DFT results

## orthorhombic Be2BrF3 (space group Ima2)
HSE06 results
theoretical smallest direct gap: 6.89 eV

## hexagonal Pr2PbN (praseodymium lead nitride) (space group P63/mmc)
r²SCAN results
E_f: -1.09 eV atom⁻¹

## tetragonal TaVFe2Sb2 (tantalum vanadium iron antimonide) (space group P-4m2)
r²SCAN results
mass per unit volume: 9.65 g cm⁻³
signed distance to the hull of all other phases (positive above): 41 meV/atom
atomization energy per atom: 4.65 eV atom⁻¹

## beta-OsP4
evGW0 results
theoretical band gap: 1.84 eV
expt.: band gap 0.6 eV (h, triclinic, powder, 450 to 500 K, thermal gap, twice the resistivity activation energy, resistivity vs temperature)

## tetragonal LuOCl (space group P4/nmm)
optB86b-vdW results
theoretical band gap: 5.00 eV

## orthorhombic TaFeP (tantalum iron phosphide) (space group Pnma)
r²SCAN results
spectral bandwidth of optical hyperbolicity: 0.00 eV
metric chroma (C*): 3
color coordinate L*: 79
CIE a*: 2
CIELAB b*: 2
minimum plasma energy over polarizations: 1.62 eV

## orthorhombic LiCs2AsO4 (space group Cmc21)
r²SCAN results
low-frequency dielectric constant: 7.8

## tetragonal SnAuSrLiP (space group P4/nmm)
r²SCAN results
intrinsic resistivity at 300 K: 23.3 uOhm cm